At the r²SCAN level, an O atom (bonded to 2 Ga and 1 Zn; 2.93 Å from the defect) at interstitial H (charge +1; as a hydroxyl; nearest metals Ga at 2.3 Å, Zn at 2.6 Å, Zn at 2.6 Å, Ga at 3.1 Å and Zn at 3.1 Å) in amorphous Ga-Zn oxide (Ga:Zn = 2:1) (remark: not checked against measurements; a learned potential made the glass; without the cell's charged background, about 0.2 eV higher per unit of positive charge; with the core hole its sign may differ) shows an initial-state ΔBE(O 1s) vs. the O mean in the defect-free film of -0.43 eV and an O 1s BE shift (initial state only, same atom, defective minus pristine) of -0.34 eV.